Calculated properties

Q: What does the study of adsorption in HSE06 (starting from r2SCAN's structures) give for the (115) surface plane of Rh₁₄Ba₅B₁₀ [Fmmm]?
A: The E_ads of CO (HSE06) is -2.245 eV.

Task: estimate the the study of adsorption in HSE06 (starting from r2SCAN+rVV10's structures) result for the (010) surface plane of Sn₂SrO₃ [Pcca].
Answer: E_ads of CO (HSE06) -0.03 eV

Q: What does the study of adsorption in HSE06 (starting from r2SCAN's structures) give for the (0001) surface plane of Cu₃K₃As₂ [R3̄m]?
A: The E_ads of CO (HSE06) is -0.13 eV.

Task: estimate the the study of adsorption in HSE06 (starting from r2SCAN's structures) result for the (110) surface of K4UO5 [I4/m] (slab: large).
Answer: E_ads of CO (HSE06) -0.44 eV

Task: estimate the the study of adsorption in HSE06 (starting from r2SCAN's structures) result for the (301̄) surface plane of Cd₂Si₂AsP₃ [C2] (slab: large).
Answer: E_ads of CO (HSE06) -0.36 eV

Q: What does the study of adsorption in HSE06 (starting from r2SCAN's structures) give for the (010) surface plane of BeGeAsP [Cc]?
A: The E_ads of CO (HSE06) is -0.66 eV.

Task: estimate the the study of adsorption in HSE06 (starting from r2SCAN's structures) result for the (100) surface plane of Ti₂SrBaO₆ [I4mm].
Answer: E_ads of CO (HSE06) -0.29 eV

Q: What does the study of adsorption in HSE06 (starting from r2SCAN+rVV10's structures) give for the (112) surface plane of YPS₄ [I4₁/acd] (slab: large)?
A: The E_ads of CO (HSE06) is -0.47 eV.

Task: estimate the the study of adsorption in HSE06 (starting from r2SCAN+rVV10's structures) result for the (101̄4) surface plane of ErRbTe₂ [R3̄m].
Answer: E_ads of CO (HSE06) -0.51 eV

Q: What does the study of adsorption in HSE06 (starting from r2SCAN's structures) give for the (0001) surface plane of Zr₃Sc₄O₁₂ [R3̄]?
A: The E_ads of CO (HSE06) is -0.23 eV, the E_ads of H₂O (HSE06) is -0.62 eV and the HSE06 adsorption energy difference (CO minus H₂O) is 0.39 eV.

Q: What does the study of adsorption in HSE06 (starting from r2SCAN's structures) give for the (110) surface plane of chalcopyrite ZnGeP₂?
A: The E_ads of CO (HSE06) is -0.24 eV.

Q: What does the study of adsorption in HSE06 (starting from r2SCAN's structures) give for the (101) surface plane of CuLaBaS₃ [Pnma]?
A: The E_ads of CO (HSE06) is -0.55 eV.

Task: estimate the the study of adsorption in HSE06 (starting from r2SCAN+rVV10's structures) result for the (110) surface plane of MgAg₂GeS₄ [I4̄].
Answer: E_ads of CO (HSE06) -0.56 eV

Q: What does the study of adsorption in HSE06 (starting from r2SCAN+rVV10's structures) give for the (103) surface plane of Sb₄Se₃S₃ [P2₁/m]?
A: The E_ads of CO (HSE06) is -0.01 eV.

Q: What does the study of adsorption in HSE06 (starting from r2SCAN+rVV10's structures) give for the (001) surface plane of ScGeSe [P4/nmm]?
A: The E_ads of CO (HSE06) is -0.37 eV.

Q: What does the study of adsorption in HSE06 (starting from r2SCAN's structures) give for the (0001) surface plane of ZnTi₃B₄ [P6̄m2]?
A: The E_ads of CO (HSE06) is -3.372 eV.

Task: estimate the the study of adsorption in HSE06 (starting from r2SCAN's structures) result for the (010) surface plane of beta-MoZnO₄.
Answer: E_ads of CO (HSE06) -0.19 eV

Task: estimate the the study of adsorption in HSE06 (starting from r2SCAN+rVV10's structures) result for the (010) surface of Sb3AsS6 [Pmc21].
Answer: E_ads of CO (HSE06) -0.25 eV

Q: What does the study of adsorption in HSE06 (starting from r2SCAN's structures) give for the (001) surface plane of Zn₄RbAs₃ [P4/mmm]?
A: The E_ads of CO (HSE06) is -0.11 eV.

Q: What does the study of adsorption in HSE06 (starting from r2SCAN's structures) give for the (10-10) surface of Sr3Al3NbSi2O14 [P321]?
A: The E_ads of CO (HSE06) is -0.24 eV.

Q: What does the study of adsorption in HSE06 (starting from r2SCAN's structures) give for the (101̄0) surface plane of AlGaAg₂O₄ [P3̄m1]?
A: The E_ads of CO (HSE06) is -0.22 eV, the E_ads of H₂O (HSE06) is -0.69 eV and the HSE06 adsorption energy difference (CO minus H₂O) is 0.47 eV.

Q: What does the study of adsorption in HSE06 (starting from r2SCAN's structures) give for the (010) surface plane of Zn₂MgSe₃ [Cc]?
A: The E_ads of CO (HSE06) is -0.40 eV.

Q: What does the study of adsorption in HSE06 (starting from r2SCAN+rVV10's structures) give for the (010) surface plane of CsP₅ [Pmc2₁]?
A: The E_ads of CO (HSE06) is -0.08 eV.

Q: What does the study of adsorption in HSE06 (starting from r2SCAN's structures) give for the (01-11) surface of Ba7Nb4MoO20 [P3m1]?
A: The E_ads of CO (HSE06) is -0.51 eV.